We ran DFT (PBE) on the (100) surface of FeB-type HfSi (space group Pnma) (10.4 Å film) and found that its computed band-gap energy is 0.00 eV.

When La substituting for Th in ThOs2B2 (space group Fddd) (1 in 6) is calculated with r2SCAN+D3(BJ)-ATM, the electronic DOS in a window of about ±0.4 eV centered on the Fermi energy is 0.295 states/eV per atom.

We ran PBE+D3(BJ) on a neutral vacant Se site (Va_Se) (site 2 of 3) in WTaSSe3 (space group P3m1, trigonal) (supercell size: 24 atoms) and found that its electronic DOS in a window of about ±0.4 eV centered on the Fermi energy is 0.431 states/eV per atom.

We ran DFT (PBEsol) on an ordered Hf0.5Zr0.5Se2(1 0 0) slab (space group I-4m2, tetragonal) (d_slab = 7.9 Å) and found that its mean nearest-neighbour distance is 2.547 Å, its film thickness t from the outermost nuclear positions is 6.392 Å and its shortest interatomic distance d_min is 2.473 Å.

When a neutral vacant B site (Va_B) in cristobalite-type boron arsenate (relative to the pure elements, supercell of 30 atoms) is calculated with DFT (PBEsol), the E_form is 10.14 eV.

When the (010) surface of TiGeO4 (space group Cmmm) (13.0 Å film) is calculated with LAK, the computed direct band gap is 1.897 eV.

We ran r2SCAN meta-GGA on a neutral vacant Hg site (Va_Hg) in ordered Mg0.5Hg0.5Se (space group Cm, monoclinic) (+2% equibiaxial strain in (10-10) ∥ cubic {211}, supercell size: 36 atoms, pure elemental reservoirs) (remark: doubtful: it includes the strain energy of another functional's geometry) and found that its E_form is 2.32 eV.

When PtSnS2Se2 (space group Pm, monoclinic) is calculated with PET-MAD-S 1.6+D3(BJ) (machine-learned potential), the lowest ω_opt(Γ) (< 0 if imaginary) is 90.89 1/cm.